harmonic transition-state theory on r2SCAN+rVV10//rev-vdW-DF2 predicts that the formation of MoF$_6$* and NH* from Mo(NH)F$_6$* on the Mo/N-terminated (001) facet of β-phase Mo$_2$N (remark: the same calculation in rev-vdW-DF2 missed its lab check on barriers; may include the slab's own magnetism) has a log10 of the forward rate constant in s⁻¹ at 200 °C of 6.1, a log10 of the forward rate constant in s⁻¹ at 300 °C of 7.1, a log10 of the forward rate constant in s⁻¹ at 400 °C of 7.8 and a log₁₀(k_−1/s⁻¹), reverse step, per site with θ = 1 for each reacting adsorbate, T = 300 °C of -3.9.
harmonic transition-state theory on rev-vdW-DF2 predicts that CCOH(ads) → CCO(ads) + H(ads) on the Ru(0001) surface (remark: this method missed its lab check on barriers) has a log10 of the forward rate constant in s⁻¹ at 200 °C of 4.0, a log10 of the forward rate constant in s⁻¹ at 300 °C of 5.7, a log10 of the forward rate constant in s⁻¹ at 400 °C of 6.9 and a log₁₀(k_−1/s⁻¹), reverse step, per site with θ = 1 for each reacting adsorbate, T = 300 °C of -1.5.
harmonic transition-state theory on r2SCAN+rVV10//rev-vdW-DF2 predicts that the reaction MoO2(acac)2* → MoO2(CH3C(O)CC(CH3)O)(acac)* + H* on Mo(110) precovered with 9.1 H per nm² (1.75 nm² cell, acac: acetylacetonate) (remark: the same calculation in rev-vdW-DF2 missed its lab check on clean surfaces' barriers; may be too fast, as any rise to the separated fragments isn't counted) has a log10 of the forward rate constant in s⁻¹ at 200 °C of 8.3, a log10 of the forward rate constant in s⁻¹ at 300 °C of 9.1, a log10 of the forward rate constant in s⁻¹ at 400 °C of 9.7 and a log10(reaction probability per collision from the gas) at 300 °C, site blocking by the layer ignored of 0.0.
harmonic transition-state theory on RPBE//rev-vdW-DF2 predicts that the reaction AlCl* → Al* + Cl* on Cu(111) has a log10 of the forward rate constant in s⁻¹ at 200 °C of -1.8, a log10 of the forward rate constant in s⁻¹ at 300 °C of 0.7, a log10 of the forward rate constant in s⁻¹ at 400 °C of 2.5, a log₁₀(k_−1/s⁻¹), reverse step, per site with θ = 1 for each reacting adsorbate, T = 300 °C of 12.4 and a log10 of the reactive sticking coefficient at 300 °C of -0.2.
harmonic transition-state theory on rev-vdW-DF2 predicts that the surface reaction CH$_2$CHCHCH$_2$O* + O* ⟶ CH$_2$CHCHCHO* + OH* on the Rh(211) slab (remark: this method missed its lab check on barriers) has a log10 of the forward rate constant in s⁻¹ at 200 °C, per site at unit coverages of 1.0, a log10 of the forward rate constant in s⁻¹ at 300 °C, per site at unit coverages of 3.1, a log10 of the forward rate constant in s⁻¹ at 400 °C, per site at unit coverages of 4.6 and a log₁₀(k_−1/s⁻¹), reverse step, per site with θ = 1 for each reacting adsorbate, T = 300 °C of -5.4.
harmonic transition-state theory on rev-vdW-DF2 predicts that the reaction Ni(acac)* + O* → Ni* + CH3C(O)2CHC(CH3)O* on Ni(111) (acac: acetylacetonate) (remark: this method missed its lab check on barriers; only an estimate, as no saddle converged) has a log10 of the forward rate constant in s⁻¹ at 200 °C, per site at unit coverages of -6.8, a log10 of the forward rate constant in s⁻¹ at 300 °C, per site at unit coverages of -3.6, a log10 of the forward rate constant in s⁻¹ at 400 °C, per site at unit coverages of -1.3 and a log₁₀(k_−1/s⁻¹), reverse step, per site with θ = 1 for each reacting adsorbate, T = 300 °C of 10.1.
harmonic transition-state theory on optB88-vdW//rev-vdW-DF2 gives surface decomposition of CH$_3$C(CH$_2$)CH$_3$* to CH$_3$C(CH$_2$)CH$_2$* + H* on the Si termination of tetragonal-phase MoSi$_2$(112) (remark: the same calculation in rev-vdW-DF2 missed its lab check on barriers) a log10 of the forward rate constant in s⁻¹ at 200 °C of 7.6, a log10 of the forward rate constant in s⁻¹ at 300 °C of 8.7, a log10 of the forward rate constant in s⁻¹ at 400 °C of 9.5, a log₁₀(k_−1/s⁻¹), reverse step, per site with θ = 1 for each reacting adsorbate, T = 300 °C of 6.2 and a log10 of the reactive sticking coefficient at 300 °C of -0.1.
harmonic transition-state theory on rev-vdW-DF2 predicts that the reaction HCN* → CN* + H* on Co(0001) (remark: this method missed its lab check on barriers) has a log10 of the forward rate constant in s⁻¹ at 200 °C of 5.0, a log10 of the forward rate constant in s⁻¹ at 300 °C of 6.6, a log10 of the forward rate constant in s⁻¹ at 400 °C of 7.7, a log₁₀(k_−1/s⁻¹), reverse step, per site with θ = 1 for each reacting adsorbate, T = 300 °C of 5.9 and a log10 of the reactive sticking coefficient at 300 °C of 0.0.
harmonic transition-state theory on optB88-vdW//rev-vdW-DF2 gives the reaction Ni(tmeda)Cl2* + SiH3* → Ni(tmeda)Cl* + SiH3Cl* on Si-terminated NiSi2(111) (tmeda: tetramethylethylenediamine) (remark: the same calculation in rev-vdW-DF2 missed its lab check on barriers; the path may rise further; only an estimate, as no saddle converged; further bonds break past the saddle) a log10 of the forward rate constant in s⁻¹ at 200 °C, per site at unit coverages of 1.4, a log10 of the forward rate constant in s⁻¹ at 300 °C, per site at unit coverages of 3.2, a log10 of the forward rate constant in s⁻¹ at 400 °C, per site at unit coverages of 4.4 and a log₁₀(k_−1/s⁻¹), reverse step, per site with θ = 1 for each reacting adsorbate, T = 300 °C of -3.7.
harmonic transition-state theory on r2SCAN+rVV10//rev-vdW-DF2 gives the reaction AlH(CH3)2I* → AlH(CH3)I* + CH3* on Al-terminated Al3Ti(110) (remark: the same calculation in rev-vdW-DF2 missed its lab check on barriers; a bond is so stretched that an adsorbate may be little more than its pieces; only an estimate, as no saddle converged) a log10 of the forward rate constant in s⁻¹ at 200 °C of 11.0, a log10 of the forward rate constant in s⁻¹ at 300 °C of 11.2 and a log10 of the forward rate constant in s⁻¹ at 400 °C of 11.4.
harmonic transition-state theory on r2SCAN+rVV10//rev-vdW-DF2 gives Al(C$_2$H$_5$)I* dissociation to AlI* + C$_2$H$_5$* on Al$_3$Ta(110)-Al (remark: the same calculation in rev-vdW-DF2 missed its lab check on barriers; the saddle has no imaginary mode on a rigid slab) a log10 of the forward rate constant in s⁻¹ at 200 °C of 2.7, a log10 of the forward rate constant in s⁻¹ at 300 °C of 4.3 and a log10 of the forward rate constant in s⁻¹ at 400 °C of 5.5.
harmonic transition-state theory on rev-vdW-DF2 gives the dissociation of adsorbed AlFI into adsorbed AlI and F on the Al/Ir-terminated IrAl(110) surface (remark: this method missed its lab check on barriers) a log10 of the forward rate constant in s⁻¹ at 200 °C of 0.9, a log10 of the forward rate constant in s⁻¹ at 300 °C of 2.9, a log10 of the forward rate constant in s⁻¹ at 400 °C of 4.3 and a log₁₀(k_−1/s⁻¹), reverse step, per site with θ = 1 for each reacting adsorbate, T = 300 °C of 10.8.
harmonic transition-state theory on r2SCAN+rVV10//rev-vdW-DF2 predicts that the elementary step CHNH$_2$* → CHNH* + H* on the Al-terminated (110) surface of γ-TiAl (remark: the same calculation in rev-vdW-DF2 missed its lab check on barriers; the slab's lower magnetic state isn't used) has a log10 of the forward rate constant in s⁻¹ at 200 °C of 3.3, a log10 of the forward rate constant in s⁻¹ at 300 °C of 5.0, a log10 of the forward rate constant in s⁻¹ at 400 °C of 6.2 and a log₁₀(k_−1/s⁻¹), reverse step, per site with θ = 1 for each reacting adsorbate, T = 300 °C of -1.6.
harmonic transition-state theory on r2SCAN+rVV10//rev-vdW-DF2 predicts that the surface reaction IrCl(CO)$_3$* + H* ⟶ Ir(CO)$_3$* + HCl* on the Ir(111) slab (remark: the same calculation in rev-vdW-DF2 missed its lab check on barriers) has a log10 of the forward rate constant in s⁻¹ at 200 °C, per site at unit coverages of 0.2, a log10 of the forward rate constant in s⁻¹ at 300 °C, per site at unit coverages of 2.6, a log10 of the forward rate constant in s⁻¹ at 400 °C, per site at unit coverages of 4.2 and a log₁₀(k_−1/s⁻¹), reverse step, per site with θ = 1 for each reacting adsorbate, T = 300 °C of 11.2.
harmonic transition-state theory on optB88-vdW//rev-vdW-DF2 predicts that the reaction Ni(CH3CH(CH2)CH3)(tmeda)Cl* + H* → Ni(tmeda)Cl* + CH3CH(CH3)CH3* on Al/Ni-terminated NiAl(110) (tmeda: tetramethylethylenediamine) (remark: the same calculation in rev-vdW-DF2 missed its lab check on barriers; further bonds break past the saddle) has a log10 of the forward rate constant in s⁻¹ at 200 °C, per site at unit coverages of 5.1, a log10 of the forward rate constant in s⁻¹ at 300 °C, per site at unit coverages of 6.6, a log10 of the forward rate constant in s⁻¹ at 400 °C, per site at unit coverages of 7.6 and a log₁₀(k_−1/s⁻¹), reverse step, per site with θ = 1 for each reacting adsorbate, T = 300 °C of -7.4.
harmonic transition-state theory on rev-vdW-DF2 predicts that the surface step SiIOC(CH$_3$)(CHC(CH$_3$)(O))* → acac* + SiI* on the Ni/Si-terminated NiSi(111) surface (acac: acetylacetonate) (remark: this method missed its lab check on barriers; the barrier may be too low, as DFT didn't follow the whole path) has a log10 of the forward rate constant in s⁻¹ at 200 °C of 8.4, a log10 of the forward rate constant in s⁻¹ at 300 °C of 9.4, a log10 of the forward rate constant in s⁻¹ at 400 °C of 10.1 and a log₁₀(k_−1/s⁻¹), reverse step, per site with θ = 1 for each reacting adsorbate, T = 300 °C of 3.0.